At the r2SCAN+rVV10 level, orthorhombic NaLi₂Ba₃Lu₂YO₉ (space group #20) shows a net moment of 0.00 μB/atom.